At the rev-vdW-DF2 level, the AgAlZr(110) surface [Cmcm] (9.1 Å slab) shows a density of states within about 0.2 eV of the Fermi level of 0.811 states/eV per atom. At the GGA-PBEsol level, AgCo<sub>2</sub>Cu [R-3m] shows a bulk modulus of 174 GPa. According to r2SCAN+rVV10, Cl substituting for Se (site 1 of 2) in Ge3Se2Te [P3m1] (1 in 8) has a theoretical widest gap near the Fermi level of 0.474 eV and a theoretical gap between filled and empty levels of 0.000 eV. According to GGA-PBEsol, the FeNi<sub>2</sub>(10-10) surface [P-62m] (17.6 Å slab) has a net magnetic moment of 1.31 μB per atom. At the r²SCAN level, a film with its surfaces parallel to the (110) planes of F<sub>4</sub>O<sub>2</sub>Rb<sub>2</sub>Te (~10 Å thick ({10-10} of the parent hexagonal lattice), outermost Rb replaced by K) shows an electron affinity of 2.42 eV. At the r2SCAN+SOC level, neutral Va<sub>Zn</sub> in CuPt<sub>2</sub>Zn [R-3m] (36-atom simulation cell) shows a density of states within about 0.4 eV of the Fermi level of 0.463 states/eV per atom. At the DFT-LDA level, a neutral Al vacancy in CaMgAl4 [F-43m] (48-atom cell, from the pure elements) (remark: doubtful: it includes the strain energy of another functional's geometry) shows a formation energy of 0.86 eV. At the HSE level, Pb<sub>Ir</sub> (site 2 of 2) in FeIr<sub>3</sub> [P4/mmm] (site fraction 1/24) shows a density of states within about 0.4 eV of the Fermi level of 0.638 states/eV per atom, a spin polarisation near the Fermi level of -0.78 % and a largest spin moment on one atom of 3.633 μB.